{"compound": "monoclinic TiCuAc₂O₆", "space_group": "P2₁/c, #14", "method": "r2SCAN+U", "calculated minimum direct band gap [eV]": 0.69}
{"compound": "rhombohedral Cu₄NaSb₂", "space_group": "R3̄m, #166", "method": "r2SCAN+rVV10", "theoretical density [g cm⁻³]": 6.69, "E_hull (compound itself excluded from the hull) [meV/atom]": 15, "cohesive energy per atom [eV/atom]": 3.43, "electronic density of states at the Fermi level N(EF) [per eV per atom]": 0.24}
{"compound": "K2TlBiCl6", "space_group": "Fm-3m", "method": "r2SCAN+rVV10", "net magnetic moment μ [μB per atom]": 0.00}
{"compound": "BaSbO2Cl", "space_group": "Cmcm", "method": "rev-vdW-DF2", "calculated Eg [eV]": 2.96}
{"compound": "tetragonal Ag₂Rb₂F₅", "space_group": "P4/mmm, #123", "method": "r2SCAN", "theoretical density [g cm⁻³]": 4.77, "E_hull (compound itself excluded from the hull) [meV/atom]": 23, "cohesive energy per atom [eV/atom]": 3.32, "electronic density of states at the Fermi level N(EF) [per eV per atom]": 0.28}
{"compound": "trigonal Ni₂SeBr₂", "space_group": "P3̄m1, #164", "method": "r2SCAN+rVV10", "average volume per atom [Å³/atom]": 20.2}
{"compound": "tetragonal Pt₂HfMgSb₂", "space_group": "I4̄2d, #122", "method": "r2SCAN", "theoretical density [g cm⁻³]": 10.91, "cohesive energy per atom [eV/atom]": 5.05, "electronic density of states at the Fermi level N(EF) [per eV per atom]": 0.002}
{"compound": "tetragonal Pt₄Se₃Br₂", "space_group": "I4̄m2, #119", "method": "r2SCAN+rVV10", "theoretical density [g cm⁻³]": 9.44, "E_hull (compound itself excluded from the hull) [meV/atom]": 36, "cohesive energy per atom [eV/atom]": 4.28}
{"compound": "triclinic Hf₂LiAsSe₃", "space_group": "P1̄, #2", "method": "r2SCAN", "heat of formation [eV/atom]": -1.37}
{"compound": "Tl2AuInS4", "space_group": "I4/mcm", "method": "HSEsol", "calculated Eg [eV]": 0.58}
{"compound": "tetragonal ordered Cs₀.₈Rb₀.₂Cl", "space_group": "I4/m, #87", "method": "PBE", "net magnetic moment μ [μB per atom]": 0.00}
{"compound": "tetragonal LaLiGeO₄", "space_group": "I4̄, #82", "method": "PBE", "net magnetic moment μ [μB per atom]": 0.00}